Simulation summary

crystal & system & functional & remark & result \\
\hline
diffusion of the pair of substitutional Ti and a vacancy on Al sites along the Σ5 (310)[001] symmetric tilt grain boundary in CsCl-type RhAl & - & r2SCAN meta-GGA & not checked against measurements & defect formation energy at the boundary minus that of the same defect in bulk RhAl -0.82 eV \\
an extra Ag atom in fluorosilicate glass (SiOF) with 7% F & charge 0, mean over cells' lowest sites & r2SCAN meta-GGA & not checked against measurements; the glass is a bond-switching model & formation energy in the Ag-rich limit (bulk Ag reference) 2.63 eV; solution energy with a gas-phase Ag atom as reference -0.25 eV \\
reaction SiH4* + Cl* → SiH3* + HCl* on Ru/Si-terminated CsCl-type RuSi(110) precovered with 7.2 Cl per nm² & periodic surface cell of 0.97 square nanometres & rev-vdW-DF2 & this method missed its lab check on clean surfaces' barriers; the surface itself rearranges; the layer rearranges into a higher form than its reference, and a lower one may exist & reaction barrier referenced to the separately adsorbed reactants 0.77 eV \\
GaMe3 adsorbed on β-Si3N4(10-10) with 4.5 NH2 and 4.5 NH per nm² & coverage 0.76 per nm², intact & r2SCAN+rVV10 & not checked against measurements & adsorption energy (negative if bound) -1.21 eV \\